compound & space group & method & remark & result \\
\hline
Li₂NiGe(1 1 1) surface & F4̄3m, #216 & DFT (r2SCAN) & on the second side of (111), next to Ni & EFS(H₂ dissociation, adjacent fragments, r²SCAN) -0.46 eV \\
La₂GeSb & P4₂/mmc, #131 & r2SCAN+rVV10 & - & formation energy from the elements -1.09 eV per atom \\